Calculated properties

compound; symmetry; case; theory; remark; substitution energy [eV]
zirconium vanadium carbide (Zr3V2C5); R-3m; Hf_Zr defect (site 2 of 2), on 1 of 12 sublattice sites; GGA-PBEsol; doubtful: the cell isn't fully relaxed; -0.22
Nb2GaC MAX phase; -; Cl_C defect, on 1 of 8 sublattice sites; SevenNet-0 (machine-learned potential); -; 1.86
YHBrI; P-6m2; La_Y defect (site 2 of 2), on 1 of 8 sublattice sites; optB88-vdW; doubtful: it includes the strain energy of another functional's geometry; 0.03
MnFe; P-6m2; Cr substituting for Fe, 1 in 18; GGA-PBEsol; -; 0.38
Hf4In2BN; P-3m1; Zn_In defect, on 1 of 8 sublattice sites; r²SCAN; -; 0.71
FeCo2Ga; Fm-3m; Ru substituting for Fe, 1 in 8; GGA-PBEsol; -; 1.11
Cd6ZnSTe6; P1; Cu_Cd defect (site 3 of 6), on 1 of 12 sublattice sites; GGA-PBEsol; -; 1.12
orthorhombic AgCNS; -; vanadium dopant on an Ag site, on 1 of 8 sublattice sites; GGA-PBEsol; -; 0.54
Au-In-Sn compound Au2InSn3; P-6m2; Zn_Sn defect (site 4 of 4), on 1 of 18 sublattice sites; LDA; doubtful: it includes the strain energy of another functional's geometry; 0.59
Zr6CI12; R-3; Cl substituting for I (3-fold site), 1 in 24; LDA; doubtful: it includes the strain energy of another functional's geometry; -0.76
Ag2HPS4; P1; Ge_P defect, on 1 of 4 sublattice sites; r²SCAN; -; 0.59
yttrium silicide (YSi3); I4/mmm; As_Si defect (site 2 of 2), on 1 of 24 sublattice sites; PET-OMat-S (machine-learned potential); -; 0.03
6H-ZnS; -; Si_S defect (site 1 of 3), on 1 of 24 sublattice sites; PET-OMat-S (machine-learned potential); -; 4.16
zirconium iron nitride (Zr3FeN); Cmcm; Ga_Fe defect, on 1 of 6 sublattice sites; HSE; doubtful: it includes the strain energy of another functional's geometry; -2.10
Hg3SSe2; Cc; Zn substituting for Hg (site 3 of 3), 1 in 18; r²SCAN; -; -1.17
CaHfIr; P4/nmm; Ti substituting for Hf, 1 in 8; HSE; doubtful: it includes the strain energy of another functional's geometry; 0.16
Y-Ru-Ga compound YRuGa5; P4/mmm; Co_Ru defect, on 1 of 4 sublattice sites; r²SCAN; -; 0.43
full-Heusler VRu2Ga; -; Fe_Ru defect, on 1 of 16 sublattice sites; HSE; -; 1.93
barium bismuth telluride (Ba8Bi5Te); I-4; Mn_Bi defect (site 2 of 2), on 1 of 10 sublattice sites; GGA-PBEsol; -; 4.05
Nb4InC2P; P-6m2; As_P defect, on 1 of 4 sublattice sites; r²SCAN; -; 0.72
NbVO5; Pnma; Zr substituting for V, 1 in 4; r²SCAN; doubtful; 0.64
Ge4Si; Cm; B substituting for Si (site 2 of 2), 1 in 6; GGA-PBEsol; doubtful; 0.76
ordered SnS1.5Te0.5; P3m1; Bi_Te defect, on 1 of 4 sublattice sites; r2SCAN+D3(BJ); -; 0.15
Zr3Ge2SiN8; Imm2; Bi_Zr defect (6-fold site), on 1 of 6 sublattice sites; GGA-PBEsol; -; 6.76
iridium sulfide (Ir2S3); Pbcn; Co_Ir defect, on 1 of 16 sublattice sites; r²SCAN; -; 0.16
Sr-La compound SrLa4; I4/mmm; Y_Sr defect, on 1 of 5 sublattice sites; GGA-PBEsol; -; 0.09
Sc-Hf-Ir compound ScHfIr2; P4/mmm; Ag_Ir defect, on 1 of 16 sublattice sites; TM; doubtful: it includes the strain energy of another functional's geometry; 1.69
Ta-W-Ir compound Ta3WIr4; Pmmm; Au_Ir defect (next to 4 Ir, 6 Ta and 2 W), on 1 of 16 sublattice sites; GGA-PBEsol; -; 1.00
calcium bismuth ruthenium oxide (CaBi2RuO6); R3; Pb_Bi defect (site 1 of 2), on 1 of 6 sublattice sites; GGA-PBEsol; -; -0.07
silver tin telluride (Ag2SnTe3); Cc; S_Te defect (site 3 of 3), on 1 of 18 sublattice sites; rev-vdW-DF2; doubtful: it includes the strain energy of another functional's geometry; -0.35
NiAs-type AlAs; P63/mmc; Bi substituting for Al, 1 in 18; LDA; doubtful: it includes the strain energy of another functional's geometry; 1.73
Ge5Si2C; Pm; Sb_Ge defect (site 3 of 5), on 1 of 20 sublattice sites; GGA-PBEsol; -; 0.31